Computed values

Compound & Space group & System & Theory & Remark & Workfunction [eV] & experimental value \\
\hline
tetragonal FePdNi2(100) & I4/mmm & 5.4 Å film & GGA-PBEsol & - & 4.79 & - \\
orthorhombic PdNiGaAs(010) & Pmn2_1 & 11.3 Å film & r2SCAN+rVV10 & - & 4.92 & - \\
orthorhombic W3Mo(010) & Immm & 6.7 Å film & GGA-PBE & - & 4.54 & - \\
rhombohedral Hf2CN(11-20) & R-3m & 6.4 Å film & GGA-PBEsol & - & 3.53 & - \\
tetragonal HfZrC2(110) & P4/mmm & 4.6 Å film & LDA & - & 3.14 & - \\
Fe3Co2Ni & Cmmm & (010) surface, 5.8 Å film & RPBE & - & 4.30 & - \\
L11 PtCu(11-20) & R-3m & 6.8 Å film & GGA-PBEsol & - & 4.77 & - \\
orthorhombic Ru2Ir(100) & Immm & 6.8 Å film & r²SCAN & - & 4.41 & - \\
orthorhombic ZrSn2(010) & Fddd & 12.1 Å film & r²SCAN & - & 4.47 & - \\
C49 HfGe2(010) & - & 7.4 Å film & GGA-PBE & - & 4.09 & - \\
Mo2CoNi & Pmmm & (110) surface, 4.3 Å film & GGA-PBE & - & 4.81 & - \\
cubic Nb(001) & Im-3m & 16.5 Å film & rev-vdW-DF2 & - & 3.74 & work function = 4.02 eV (bcc, single crystal, (001) face) \\
monoclinic FePtGeSi(100) & P2_1 & 14.2 Å film & GGA-PBE & doubtful & 4.62 & - \\
fcc Cu(001) & - & 7.3 Å film & PBEsol+D3(BJ) & - & 4.33 & work function = 4.59 eV (fcc, single crystal, (001) face) \\
orthorhombic Ti2NbN3(010) & Immm & 4.3 Å film & GGA-PBE & - & 2.80 & - \\
B11 TiCu(101) & - & 8.3 Å film & GGA-PBEsol & - & 4.35 & - \\